DFT results

| crystal | symmetry | system | functional | remark | result |
|---|---|---|---|---|---|
| vacancy-compensated Ca-doped Pca2₁ HfO2, Ca on 3.12% of cation sites and vacancies on 1.56% of O sites | - | (111) thin film under -3% biaxial strain, one quasirandom Hf31CaO63 supercell | DFT-r2SCAN | not checked against measurements | mean static permittivity (at fixed strain) 20.7; static permittivity normal to the film (at fixed strain) 23.2; mean optical permittivity 4.67; static permittivity along the long axis a (at fixed strain) 18.0; static permittivity along b (at fixed strain) 21.3; static permittivity along the polar axis c (at fixed strain) 22.7 |
| [As(OH)2(H2O)]⁺ in aqueous solution | - | trigonal-pyramidal coordination, total spin 0 | B3LYP-D4/C-PCM with no outer waters | - | highest harmonic wavenumber 3737 cm-1 |
| InGaZnO4 with an amorphous structure | - | In atom (with a share of the trapped electrons; neighbours O at 2.18, 2.32 and 2.46 Å; nearest metal Zn at 3.08 Å; 2.35 Å from the defect) at an O vacancy holding two H (charge 0; as one H on metal and a hydroxyl; the missing O was bonded to 3 In; nearest metals In at 2.0 Å, In at 2.1 Å, In at 2.3 Å, Zn at 3.0 Å and Zn at 3.2 Å) | r2SCAN ΔSCF | not checked against measurements; a learned potential made the glass; it may ionize in a larger cell; includes a lasting rearrangement of the glass | core-level In 3d binding-energy shift (relative to its element's mean in the defect-free film) -0.89 eV |
| monoclinic HfO2 | P21/c | N on O's site next to Si on Hf's site, charge -1, at a 4-fold site of O, C1 symmetry | PBEsol at r2SCAN's lattice | - | mean distance from Si to 3 O neighbours (for the defect's Si) 1.692 Å; bond length N-Si (at the defect) 1.767 Å |
| tetragonal LaCu2Ge2 | I4/mmm, #139 | r²SCAN geometry | HSE06 + Boltzmann transport with a constant relaxation time | the same calculation in r2SCAN missed its lab check on Hall coefficients for a constant mean free path | ordinary weak-field Hall coefficient at 295 K (negative if electron-like) (field along a) 3.13 ×10⁻¹⁰ m³/C; ordinary weak-field Hall coefficient at 295 K (negative if electron-like) (field along c) 0.646 ×10⁻¹⁰ m³/C; ordinary weak-field Hall coefficient at 295 K (negative if electron-like) (averaged over directions) 2.30 ×10⁻¹⁰ m³/C |
| reaction Ti(N(CH3)2)4(g) + 3/2 [Al(N(CH3)2)3]2(g) → Al3Ti(s) + 13 CH3NCH2(g) + 13/2 H2(g) | - | - | ωB97M-V with measured sublimation enthalpies and rev-vdW-DF2's formation energy of the solid | this method missed its lab check | reaction enthalpy at 298 K 19.71 eV |
| C-for-N substitution at the (21-30) 180° domain wall of wurtzite-structure AlN | - | IDB* wall with kinks 2½ cells apart that move as it steps, under +4% biaxial strain transverse to the polar axis, one defect of charge -1 per 83 Å² of wall | LDA on r2SCAN+rVV10 geometries | not checked against measurements; uncorrected for its images' field, which can attract the wall | binding energy to the wall (positive if they attract) 0.067 eV; size of its energy difference between the two domains 0.000 eV |
| clean Pt(111) surface | - | reaction Hf(NMe2)4 → C8H23HfN4* + H* (by C-H scission; Hf(NMe2)4 = tetrakis(dimethylamido)hafnium) at a full inhibitor layer of acetylacetone (enol) (bound by Hacac → C5H7O2* + ½ H2; 2.4 per nm²), lateral cell area 1.67 nm², under 10 Pa of gas | transition-state theory on optB88-vdW//r2SCAN+rVV10 | not checked against measurements; with estimated vibrations | log10 of the rate constant of the reaction from the adsorbed state in s⁻¹ (250 °C) 7.7 |
| Sc-doped rutile TiO2 with 2 Sc replacing Ti and 1 O vacancy per 8 formula units | - | energetically preferred among sampled configurations, (110) thin film coherent with SnO2, Cm structure | HSE06 on r2SCAN+rVV10 geometries | not checked against measurements; for one orientation of the dopants | calculated band gap 3.76 eV |
| dissociative electron ionisation of isolated WO2(NH2)2 (products: WO2(NH2), NH2⁺, 2 e⁻) | - | - | PBE0-D3(BJ)//ωB97X-D3(BJ) | not checked against measurements | thermochemical threshold energy at 0 K 15.37 eV |
| fluorinated α-Al2O3(0001) with 15.3 F/nm² | - | ligand transfer F* + HI → I* + HF, which hands I to a top Al atom (originally bonded to 3 O and 3 F), in-plane supercell area: 1.37 nm2 | ωB97M-V//r2SCAN+rVV10 | r2SCAN+rVV10 missed its lab check on barriers; a lower path may exist | activation barrier (from the adsorbed state) 3.71 eV; transition-state energy (relative to the separated reactants) 3.54 eV; reverse barrier (from an intermediate) 1.94 eV; overall barrier (largest rise from any state to a later one, desorption included) 3.71 eV |
| lone Rh adatom on stepped Cu(111) at the B step (triangular microfacet) | - | - | transition-state theory on RPBE with r2SCAN+rVV10's prefactor | the same calculation in r2SCAN+rVV10 missed its lab check on barriers; the adatom is metastable, as it's lower once it enters or rearranges the surface; the prefactor is assumed, and may be tenfold off; only a scale, as the barrier is under 3 kT | rate per path of descending the step by exchange (25 °C) 1.2e+12 s⁻¹; rate per path of descending the step by exchange (100 °C) 1.3e+12 s⁻¹; rate per path of descending the step by exchange (250 °C) 1.5e+12 s⁻¹; rate per path of descending the step by exchange (400 °C) 1.6e+12 s⁻¹ |
| TS1 structure for attack of H3PO4 on GaCl2(H2O)-NH2 (a molecular model of GaN) leading to Ga–N cleavage in water | - | 3 further explicit waters, etchant at 1 mol/L, a path on which the metal first binds the new group; at this point: Ga-O forms | B3LYP-D4/C-PCM | - | Ga-N distance (bond to the leaving group) 1.983 Å; magnitude of the imaginary frequency 81 cm-1; Ga-O distance (forming bond) 2.611 Å; angle between the forming bond and the bond to the leaving group 71 degrees |
| reaction in water in which HF, acting with HCl, cleaves the Si–O bond of a Si(OH)F2-OSiH3 cluster used to model SiO2 | - | associative route in 1 M pre-associated etchant with 3 extra explicit solvent waters | DLPNO-CCSD(T)/CBS//B3LYP-D4 plus ωB97M-V/SMD solvation | this method missed its lab check | Gibbs energy barrier at 25 °C (largest rise from the reactants or any minimum reached first) 50.3 kJ/mol; log10 of the Eyring rate per bond in s⁻¹ (25 °C, 1 mol/L of preassociated etchant) 4.0 |
| the aqueous cleavage of the Ga-N bond of [Ga(OH)3-NH2]⁻ (a cluster model of GaN in an alkali) by acid hydrolysis with H3O⁺ | - | 3 further explicit waters, etchant at 1 mol/L, hydrolysis | ωB97M-V/C-PCM//B3LYP-D4 | this method missed its lab check; the metal has fewer neighbors than in many solids, so may react far more easily than its film; the metal may hold too few waters; ωB97M-V's barriers on metals are below measured ones | Gibbs energy barrier at 25 °C (largest rise from the reactants or any minimum reached first) 34.3 kJ/mol; log10 of the Eyring rate per bond in s⁻¹ (25 °C, 1 mol/L of etchant) 6.8 |
| clean W(110) surface | - | reaction HfCp(NMe2)3 → C11H22HfN3* + H* (by C-H scission; HfCp(NMe2)3 = (cyclopentadienyl)tris(dimethylamido)hafnium) at a full inhibitor layer of benzotriazole (bound by benzotriazole → C6H5N3*; 2.0 per nm²), 1.48 nm² periodic slab model | rev-vdW-DF2//r2SCAN+rVV10 | not checked against measurements; an unconfirmed saddle | transition-state energy (relative to the separated reactants) 0.07 eV; activation barrier (from the adsorbed state) 1.12 eV; shift of the transition-state energy by the inhibitor (inhibited less uninhibited surface, each at its best site) 2.74 eV |
| dried a-SiO2 with strained, exposed Si sites and 1.4 free OH/nm² | - | reaction O-H* + Ge2H6 → O-GeH2(GeH3)* + H2, 1.45 nm² periodic slab model | r2SCAN+rVV10 | not checked against measurements; one patch of a glass that a learned potential made; the slab has a lower form | reaction energy (from the separated reactants to the adsorbed products) -0.53 eV; reaction energy (from the separated reactants to the separated products) -0.47 eV; desorption energy of the gaseous product 0.05 eV |
| Ni(acac) adsorbed on Ni/Si-terminated NiSi(111) | - | acac: acetylacetonate | rev-vdW-DF2 | - | net Bader charge on the adsorbate -2.05 e; work function change on adsorption (one adsorbate per 1.16 nm²) -0.48 eV; highest harmonic wavenumber of the adsorbate 3063 cm-1 |
| monoclinic MoOCl3 (molybdenum oxytrichloride) | P2_1/c, #14 | - | RPBE//rev-vdW-DF2 | not checked against measurements; has imaginary modes; open d shells are described poorly without a U | harmonic free energy of formation at 200 °C (from solid Mo and O2 gas at 1 bar and Cl2 gas at 1 bar) -0.797 eV/atom; harmonic free energy of formation at 300 °C (from solid Mo and O2 gas at 1 bar and Cl2 gas at 1 bar) -0.736 eV/atom; harmonic free energy of formation at 400 °C (from solid Mo and O2 gas at 1 bar and Cl2 gas at 1 bar) -0.677 eV/atom |
| wurtzite GaN with Be on 25% of the cation sites and Hf on 25% of the cation sites | - | stress-free, one quasi-random Ga24Be12Hf12N48 cell, single domain | DFT-PBEsol | the same calculation in r2SCAN+rVV10 missed its lab check | piezoelectric constant d33 11.3 pm/V; piezoelectric constant d31 -4.4 pm/V; piezoelectric constant d15 -1.6 pm/V; piezoelectric constant d33,f of a clamped film (along c) 7.08 pm/V |
| amorphous In-Ga-Zn oxide (In:Ga:Zn = 3:2:1) | - | O atom (bonded to 3 In; 2.71 Å from the defect) at interstitial H (charge +1; as a hydroxyl; nearest metals Zn at 2.4 Å, Ga at 2.5 Å, In at 2.6 Å, In at 2.9 Å and Ga at 3.0 Å) | HSE06 on r2SCAN geometries | such values missed their lab check; a learned potential made the glass | quadrupole coupling C_Q of ¹⁷O 5.63 MHz |
| first intermediate in the aqueous cleavage of the Si-N bond of Si(NH2)2-NH in the ring Si(NH2)2NH(SiH2NH) (a cluster model of silicon nitride) by acid hydrolysis with H3O⁺ | - | 3 further explicit waters, etchant at 1 mol/L, associative path; at this point: adduct | ωB97M-V/SMD//B3LYP-D4 | - | Si-N Wiberg bond order (bond to the leaving group) 0.61; intrinsic atomic orbital charge on the central Si 1.72 e; intrinsic atomic orbital charge on the leaving N -1.18 e; Si-O Wiberg bond order (new bond) 0.52 |
| H scission step SiH2OC(CH3)(CHC(CH3)(O))* → SiHOC(CH3)(CHC(CH3)(O))* + H* on the (211) facet of Ir | - | - | rev-vdW-DF2 | the saddle is mainly another motion than the bond's breaking | Si-H distance in the transition state (breaking bond) 1.52 Å; magnitude of the transition state's imaginary frequency (rigid slab) 78 cm-1; net Bader charge on the adsorbate in the transition state 0.27 e; zero-point correction to the forward barrier -0.03 eV |
| CHCCHCHCCH* → CHCCHCHCC* + H* on Mo(111) | - | - | harmonic transition-state theory on r2SCAN+rVV10//rev-vdW-DF2 | the same calculation in rev-vdW-DF2 missed its lab check on barriers | log10 of the forward rate constant in s⁻¹ (200 °C) 8.2; log10 of the forward rate constant in s⁻¹ (300 °C) 9.1; log10 of the forward rate constant in s⁻¹ (400 °C) 9.8; log10 of the backward rate constant in s⁻¹ (300 °C, per site at unit coverages) 5.3; log10 of the reaction probability per collision from the gas (300 °C) 0.0 |